| compound | space group | theory | result |
|---|---|---|---|
| orthorhombic O5V2 | Pmmn | r2SCAN+rVV10 | spontaneous polarisation 0.0 μC/cm² |
| Ca2MoN4Zn | Pmn21 | DFT-r2SCAN | spontaneous polarisation 97.3 μC/cm²; switching barrier upper bound 178 meV/atom; polar well depth upper bound 178 meV/atom; ideal switching field upper bound 37.5 MV/cm; non-polar reference's energy above the crystal 178 meV/atom |
| B2F8Ge | C2 | r2SCAN+rVV10 | spontaneous polarisation 31.8 μC/cm²; switching barrier upper bound 38.7 meV/atom; polar well depth upper bound 38.7 meV/atom; ideal switching field upper bound 27.1 MV/cm; non-polar reference's energy above the crystal 38.7 meV/atom |
| Ag2HgSI2 | Cmc21 | r2SCAN+rVV10 | spontaneous polarisation 11.0 μC/cm²; switching barrier upper bound 12.7 meV/atom; polar well depth upper bound 12.7 meV/atom; ideal switching field upper bound 9.4 MV/cm; non-polar reference's energy above the crystal 12.7 meV/atom |